[PBEsol] Ir₂Ca₅BaO₁₂ (P1, No. 1): largest spin moment on one atom = 1.136 μB
[EV93] C18H16Cl2N4Pd (P-1), at 2 GPa (remark: doubtful): hole mass (harmonic mean over directions) = 6.293 m_e
[rVV10] C₈H₇ClO₂Ru (P1̄, No. 2), at 2 GPa (remark: doubtful): hole mass (harmonic mean over directions) = 3.826 m_e
[TASK] TiSnPtS6 (P3m1), -1.6% biaxial strain in the (0001) plane: calculated band gap = 0.68 eV
[SevenNet-l3i5 (machine-learned potential)] Pd₃Pt₃Lu₂ (Pmmm, No. 47): bulk modulus = 161 GPa
[HSE06+D3(BJ)] In₄SSe₃Te₂ (R3m, No. 160): calculated band gap = 0.00 eV
[r2SCAN] Sn₂CoRhBa (P4/nmm, No. 129), on the lattice of BaRhIrSn2: mean distance to the nearest neighbour = 2.852 Å, mean distance from the Co site to its 5 nearest neighbours = 2.676 Å
[PBEsol] AlRhMo₂ (P4/mmm, No. 123), on the lattice of Mo2RhCo: density of states within about 0.2 eV of the Fermi level = 0.648 states/eV per atom, mean Fermi velocity = 3.005 10⁵ m/s, shear modulus (Hill average) = 118.5 GPa, Young's modulus (Hill average) = 317.2 GPa, elastic constant C11 = 575.8 GPa, elastic constant C12 = 159.6 GPa
[HSE06+D3] CdLiI₃ (C2/m, No. 12), +1.6% uniaxial strain along [100], other dimensions held: mean distance to the nearest neighbour = 2.810 Å, shortest distance from Li to its first shell of neighbours = 2.841 Å, longest distance from Li to its first shell of neighbours = 3.098 Å
[HSE06+D3(BJ)] ZrBi₂Li₂O₄Se₂ (I4/mmm, No. 139): calculated band gap = 2.39 eV
[r2SCAN+D3(BJ)] W₆VTaS₁₂Se₄ (Imm2, No. 44): magnetic moment = 0.08 μB per atom
[PBEsol] CdHgSeTe (P3m1, No. 156), +2.4% uniaxial strain along [1-100], other dimensions held: calculated band gap = 0.00 eV
[DSH] hexagonal mercuric oxide, -1.5% biaxial strain in the (10-10) plane: calculated band gap = 3.11 eV; vs measured: unstrained HgO (Pnma): band gap 2.15 eV (300 K)
[HSE06] SnPt₂Y (P6₃/mmc, No. 194) (remark: doubtful: it includes the strain energy of another functional's geometry): formation energy = -1.20 eV per atom
[HISS] LuZnSn2 (P4/nmm): bulk modulus = 69 GPa
[r2SCAN] Sc3YN2 (P63/mmc), -1.2% biaxial strain in the (0001) plane: lattice constant a = 3.206 Å, lattice constant c = 22.35 Å, density = 4.202 g/cm³, mean distance to the nearest neighbour = 2.378 Å, shortest distance from N to its first shell of neighbours = 2.195 Å, longest distance from N to its first shell of neighbours = 2.284 Å
[rVV10] HfSnS2Se2 (Cm): lattice constant a = 13.75 Å, lattice constant b = 3.741 Å, lattice constant c = 6.699 Å, density = 5.677 g/cm³, mean distance to the nearest neighbour = 2.603 Å, β of the conventional cell = 118.2 °
[r2SCAN] RuTi₂Ge₂ (P4/mbm, No. 127): volume = 15.4 Å³ per atom
[HSE06] La2MnZnAs2S2 (P-4m2) (remark: doubtful: it includes the strain energy of another functional's geometry): formation energy = -1.31 eV per atom
[PBEsol] AlWBa₂O₆ (Fm3̄m, No. 225): volume = 12.3 Å³ per atom
[HSE06] SnZnSe (P3m1, No. 156): density of states within about 0.2 eV of the Fermi level = 0.314 states/eV per atom, mean Fermi velocity = 8.727 10⁵ m/s
[LDA] TaNb2MoS8 (Pmm2), at 0.5 GPa: density of states within about 0.4 eV of the Fermi level = 0.587 states/eV per atom
[HISS] NiBa₄ (Pm3̄m, No. 221): bulk modulus = 13 GPa
[PBEsol] AgNiMg₂ (Fm3̄m, No. 225): lowest optical phonon at the zone centre (negative if imaginary) = 105.0 cm⁻¹
[SCAN] SO₂ (sulfur dioxide) (P2₁, No. 4): calculated band gap = 3.11 eV
[PBEsol] CdSb2O6 (P-31m): density = 6.455 g/cm³, mean distance to the nearest neighbour = 2.042 Å, lattice constant a = 5.279 Å, lattice constant c = 4.816 Å, mean distance from the Cd site to its 6 nearest neighbours = 2.335 Å; vs measured: a = 5.24, c = 4.8 Å (PbSb2O6 type)
[r2SCAN] cubic perovskite cesium magnesium fluoride, started as Pm-3m: formation energy = -3.46 eV per atom
[PET-OMAD-S (machine-learned potential)] ScCsTe₂ (Ama2, No. 40) (remark: without LO-TO splitting): highest zone-center phonon = 312 cm⁻¹
[PET-OMAD-S (machine-learned potential)] Zn₄Mg₂Se₅Te (Cm, No. 8): volume = 24.6 Å³ per atom
[MACE-MPA-0 (machine-learned potential)] Pt₃ZrGe₂Si₂ (Pm, No. 6): formation energy = -0.56 eV per atom
[r2SCAN] CaN₆ (Fddd, No. 70): volume = 13.2 Å³ per atom
[CHGNet 0.3.0 (machine-learned potential)] Ni₄SrO₈ (R3̄m, No. 166) (remark: without LO-TO splitting): highest zone-center phonon = 521 cm⁻¹